{"compound": "Cd1 Te7 Zn6", "space_group": "No. 160", "method": "PBEsol", "mh* (harmonic average over directions) [mₑ]": 0.263}
{"compound": "Mg4SeSTe2", "space_group": "Aem2", "method": "HSE06", "remark": "doubtful", "mh* (harmonic average over directions) [mₑ]": 0.691}
{"compound": "Cd3 S1 Se2", "space_group": "No. 6", "method": "r²SCAN", "mh* (harmonic average over directions) [mₑ]": 0.304}
{"compound": "Be2 Cd3 Se3 Te2", "space_group": "No. 160", "method": "r²SCAN", "mh* (harmonic average over directions) [mₑ]": 0.334}
{"compound": "montroydite (HgO)", "space_group": "No. 62", "system": "uniaxial [100] strain of -0.75%", "method": "PBEsol+D3(BJ)", "remark": "doubtful: it relaxed to a cell whose proportions differ from the given one's by over 8%", "mh* (harmonic average over directions) [mₑ]": 0.645, "E_strained − E_unstrained [meV per atom]": 0.128, "uniaxial stress (tension positive) [GPa]": -0.411}
{"compound": "PbBeZn2S4", "space_group": "P3m1", "method": "r²SCAN", "mh* (harmonic average over directions) [mₑ]": 0.554}
{"compound": "As1 Cl2 F1", "space_group": "No. 8", "method": "rev-vdW-DF2", "mh* (harmonic average over directions) [mₑ]": 1.670, "Voigt–Reuss–Hill shear modulus [GPa]": 4.90, "Young's modulus (Voigt–Reuss–Hill average) [GPa]": 12.42, "polycrystalline Poisson's ratio ν (Hill average)": 0.268}
{"compound": "As1 Cs1 Na2", "space_group": "No. 59", "method": "PBEsol+D3", "remark": "doubtful: the gap is so narrow that the bands may be inverted", "mh* (harmonic average over directions) [mₑ]": 1.045}
{"compound": "C₁₁H₁₅AuCl₂N₂O₂", "space_group": "No. 1", "method": "r2SCAN+D3(BJ)", "remark": "doubtful", "mh* (harmonic average over directions) [mₑ]": 3.998}
{"compound": "Al4 B1 P5", "space_group": "No. 119", "method": "mTASK", "mh* (harmonic average over directions) [mₑ]": 0.410}
{"compound": "CdLa2MnO6", "space_group": "R-3", "method": "rVV10", "mh* (harmonic average over directions) [mₑ]": 3.057, "Voigt–Reuss–Hill shear modulus [GPa]": 35.33, "Young's modulus (Voigt–Reuss–Hill average) [GPa]": 97.59, "elastic tensor component C11 [GPa]": 222.1, "elastic tensor component C12 [GPa]": 117.7, "elastic tensor component C13 [GPa]": 85.96}
{"compound": "C₈H₉NOS", "space_group": "No. 2", "method": "rVV10", "remark": "doubtful", "mh* (harmonic average over directions) [mₑ]": 3.118}
{"compound": "C₆H₈B₂O₄", "space_group": "No. 2", "method": "rVV10", "remark": "doubtful", "mh* (harmonic average over directions) [mₑ]": 1.643}
{"compound": "C₅H₅NO", "space_group": "No. 92", "system": "4 GPa", "method": "r2SCAN+D3(BJ)", "mh* (harmonic average over directions) [mₑ]": 2.456}
{"compound": "C12H16CdN2O8", "space_group": "C2/m", "system": "at 3 GPa", "method": "HSE06+D3(BJ)", "remark": "doubtful", "mh* (harmonic average over directions) [mₑ]": 2.891}
{"compound": "Cs3InF6", "space_group": "I4/mmm", "method": "HLE17", "mh* (harmonic average over directions) [mₑ]": 2.320, "50th-percentile optical transition energy [eV]": 15.18}